Computed values

formula, system, method, remark, energy barrier [eV], backward activation energy from the adsorbed product complex [eV], "overall kinetic barrier (largest E_later − E_earlier over all pairs of states, counting desorption) [eV]"
OH-functionalized amorphous SiO2 (4.1 groups/nm²), "reaction O-H* + O-Ta(NtBu)(NMe2)2* → (O)2Ta(NtBu)(NMe2)* + HNMe2 (later ligand exchange; following O-H* + Ta(NtBu)(NMe2)3 → O-Ta(NtBu)(NMe2)2* + HNMe2; the grafted Ta is bonded to one O of the surface), 1.45 nm² supercell", r2SCAN+rVV10, this method missed its lab check on barriers; may be largely strain; one patch of a glass that a learned potential made, 0.41, 0.80, 0.80